Simulation summary

Crystal & Symmetry & Case & Method & Remark & Result \\
\hline
Ag₃In₂Sn & P4/mmm & uniaxially strained by +2.25% along [100], zero transverse strain & LAK & doubtful & density of states within about 0.2 eV of the Fermi energy 0.344 states/eV per atom \\
Si5C3Ge2 & R3m & +1% biaxial strain in the (0001) plane & GFN1-xTB (tight binding) & - & density of states within about 0.2 eV of the Fermi energy 0.170 states/eV per atom \\
Cd4Se3Te & P4/mmm & - & rev-vdW-DF2 & - & density of states within about 0.2 eV of the Fermi energy 0.316 states/eV per atom \\
GaAlNAs & R3m & +1% uniaxial strain along [0001] & DFT (r2SCAN) & - & density of states within about 0.2 eV of the Fermi energy 0.133 states/eV per atom \\
VTaO4 & Cmmm & - & PW91 & - & density of states within about 0.2 eV of the Fermi energy 0.521 states/eV per atom; spin polarization near EF 97.09 %; maximum site-projected spin moment 1.783 Bohr magnetons \\
HfN & P-6m2 & at 5 GPa & DFT (PBE) & - & density of states within about 0.2 eV of the Fermi energy 0.733 states/eV per atom \\
AgIn & P6̄m2 & - & AM05 & - & density of states within about 0.2 eV of the Fermi energy 0.273 states/eV per atom; mean magnitude of the group velocity on the Fermi surface 11.73 10⁵ m/s \\
Hf3ZrN2 & Amm2 & -3% biaxial strain in the (001) plane & PBE+rVV10L & - & density of states within about 0.2 eV of the Fermi energy 0.440 states/eV per atom \\
FeMnCdPb & P4mm & at p = 4.5 GPa & WC & - & density of states within about 0.2 eV of the Fermi energy 0.868 states/eV per atom; mean magnitude of the group velocity on the Fermi surface 2.743 10⁵ m/s; spin polarization near EF -55.81 %; maximum site-projected spin moment 3.418 Bohr magnetons \\
IrPt3Si4 & Pm & -1.2% biaxial strain in the (010) plane & DFT-LDA & - & density of states within about 0.2 eV of the Fermi energy 0.232 states/eV per atom \\
NbWMo₂ & Pm & under biaxial strain of +1.5% in the (001) plane & DFT (PBEsol) & - & density of states within about 0.2 eV of the Fermi energy 0.440 states/eV per atom \\
HfMoS2Te2 & P3m1 & - & rev-vdW-DF2 & - & density of states within about 0.2 eV of the Fermi energy 0.416 states/eV per atom \\